AlHgZn₂Sr₂ (space group P-6m2, no. 187) / DFT (PBEsol) (remark: doubtful: the cell and its end members may not have kept one structure) / ΔE_mix vs. P-6m2 Sr₂Zn₃Al and P-6m2 Sr₂Hg₃Al -5.497 meV per atom